According to r²SCAN, AuZn8Ga2 (C2/m) has a λ at the reflectance dip of 610 nm and a reflectivity at the dip of 75 %.